Simulation summary

| crystal | space group | system | functional | remark | result |
|---|---|---|---|---|---|
| NbCr2SeS5 | Cm | - | rev-vdW-DF2 | - | volume 18.1 Å³ per atom |
| (010) TiCoNi4Al4 surface | Cm | 6.1 Å thin film | HSE06 | doubtful: it includes the strain energy of another functional's geometry | surface energy 1.85 J/m² |
| (0001) Co7Ni2 surface | P-31m | 12.0 Å thin film | PBEsol | - | work function 5.24 eV |
| Ga6P4AsSb | Pm | substitutional Te impurity at the As site, on 1 of 4 sublattice sites | BEEF-vdW | doubtful: it includes the strain energy of another functional's geometry | substitution energy 0.94 eV |
| stannite-type Cu2CdSiTe4 | - | substitutional Ge impurity at the Cd site, on 1 of 4 sublattice sites | r2SCAN+D3(BJ)-ATM | - | substitution energy 1.78 eV |
| (100) LaMn2SiN surface | Cmcm | 3.8 Å thin film | PET-OMat-S (machine-learned potential) | not the ground state | surface energy 1.46 J/m² |
| Si6C5Ge | Pm | neutral C vacancy (site 3 of 5), 24 atoms per supercell | LDA | - | density of states within about 0.4 eV of the Fermi level 0.124 states/eV per atom |
| Mg4GaSn3 | P4/mmm | neutral Ga-on-Mg antisite defect (13-fold site), 32 atoms per supercell | r2SCAN | - | mean outward shift of the defect site's first shell of neighbours -0.024 Å; largest shift of a host atom 0.126 Å |
| IrRhNi2Al4 | P4/mmm | substitutional Cu impurity at the Ni site, on 1 of 8 sublattice sites | r2SCAN | - | density of states within about 0.4 eV of the Fermi level 0.370 states/eV per atom |
| Co2PdNi2 | - | (10-11) film, thickness: approx. 9 Å, indexing: ordered cell, substitution: Ru for outermost Pd | AM05 | - | density of states within about 0.2 eV of the Fermi level 1.344 states/eV per atom; spin polarisation near the Fermi level -57.95 %; largest spin moment on one atom 1.911 μB |
| Cs2IrFCl5 | I4mm | (100) surface, 7.1 Å film | r2SCAN+D3(BJ) | - | surface energy 0.18 J/m² |
| Ag9Cu | P4/mmm | - | r2SCAN | - | volume 16.7 Å³ per atom |
| (100) Pd2Au3Sn2 surface | C2/m | 4.6 Å thin film | r2SCAN | - | theoretical band gap 0.00 eV |
| Ag2GeS2Se | Cmc21 | (110) surface, 12.0 Å film | HSE06 | - | electron affinity 4.26 eV |
| CaZr2Zn6 | P6/mmm | - | LDA | - | density of states within about 0.4 eV of the Fermi level 0.668 states/eV per atom |
| CuBi3O6 | P2/m | - | r2SCAN | - | energy of formation -1.09 eV per atom |
| In3NP2 | P3m1 | neutral In vacancy (next to 1 N), biaxially strained by +0.8% in the (0001) plane ({111} in cubic notation), cell of 24 atoms, elemental reference states | PBEsol | doubtful | defect formation energy 3.71 eV |
| (001) BaLa2SnO6 surface | P2_1/c | 4.4 Å thin film | HSE06 | - | theoretical band gap 3.00 eV |
| Hf2TiCrN4 | I-4m2 | neutral Cr vacancy, 32-atom cell | PBEsol | doubtful | net spin moment of the cell 7.003 μB |
| CaFeO2Br | C2/m | - | CHGNet 0.3.0 (machine-learned potential) | - | volume 17.9 Å³ per atom |
| Ni2AlO4 | I4_1/amd | neutral Al vacancy, 28 atoms per supercell | r2SCAN | - | density of states within about 0.4 eV of the Fermi level 0.289 states/eV per atom; spin polarisation near the Fermi level 99.91 %; net spin moment of the cell 9 μB; largest spin moment on one atom 1.042 μB |
| Hg2Zn4SeTe5 | Cm | substitutional Al impurity at the Hg site (next to 2 Se and 2 Te), on 1 of 6 sublattice sites | HSE06 | - | theoretical widest gap near the Fermi level 1.076 eV; theoretical gap between filled and empty levels 0.000 eV |
| FeCoRu2Ga4 | I4mm | - | MACE-MPA-0 (machine-learned potential) | - | highest zone-centre vibration of the computed cell 235.8 cm⁻¹; energy of mixing from FeCo3Ga4 and FeRu3Ga4 in the P4/mmm structure 6.116 meV/atom |
| Ti2TaSb | P4_2/mmc | neutral Sb vacancy, relative to the pure elements, supercell of 32 atoms | rev-vdW-DF2 | doubtful: it includes the strain energy of another functional's geometry | defect formation energy 4.33 eV |